First-principles data

Q: What does DFT-HSE06 give for Si on O's site in MgAl2O4 spinel in Fd-3m (remark: this charge state isn't settled)?
A: The nearest-neighbour distance dNN of Si (neighbour: O), charge +5 is 1.75 Å, the Si dopant offset from the lattice site at q = +5 is 2.17 Å, the nearest-neighbour distance dNN of Si (neighbour: O), charge +4 is 1.77 Å, the Si dopant offset from the lattice site at q = +4 is 1.34 Å, the nearest-neighbour distance dNN of Si (neighbour: Al), charge +1 is 2.45 Å and the Si dopant offset from the lattice site at q = +1 is 0.68 Å.

Q: What does DFT-r2SCAN give for an O atom (bonded to 4 In; 2.22 Å from the defect) at interstitial H (charge -1; as H on metal; nearest metals In at 1.8 Å, In at 1.9 Å, In at 2.1 Å, Zn at 3.1 Å and In at 3.4 Å) in amorphous In-Zn mixed oxide with a molar In-to-Zn ratio of 5:1 (remark: such values missed their lab check; a learned potential made the glass; the structure isn't a minimum in HSE06; usually not the lowest form at this charge)?
A: The NQCC C_Q for ¹⁷O is -2.39 MHz and the quadrupolar asymmetry is 0.26.

Q: What does r2SCAN on HSE06 geometries give for Cl on O's site next to Nb on Zr's site in monoclinic ZrO2 in P21/c (charge +1, spin 1/2, on the O site with 3 Zr at a mean 2.09 Å, about C1 symmetry)?
A: The combined contribution of all chlorine atoms to the net spin magnetisation is 0.03 electrons, the combined contribution of all niobium atoms to the net spin magnetisation is 0.70 electrons, the combined contribution of all oxygen atoms to the net spin magnetisation is 0.20 electrons and the combined contribution of all zirconium atoms to the net spin magnetisation is 0.07 electrons.

Task: estimate the collision-limit rate theory on PBE0-D3(BJ)//ωB97X-D3(BJ) result for the abstraction reaction Al(C2H5)3 + Br → Al(CH3CH)(C2H5)2 + HBr in the gas phase (remark: no saddle was found, and the real rate may be far lower; the pair may be trapped as a complex).
Answer: log10 k∞ at 100 °C (upper limit, k∞ in cm³ molecule⁻¹ s⁻¹) -10.0, log10 k∞ at 200 °C (upper limit, k∞ in cm³ molecule⁻¹ s⁻¹) -9.7, log10 k∞ at 300 °C (upper limit, k∞ in cm³ molecule⁻¹ s⁻¹) -9.5 and log10 k∞ at 400 °C (upper limit, k∞ in cm³ molecule⁻¹ s⁻¹) -9.4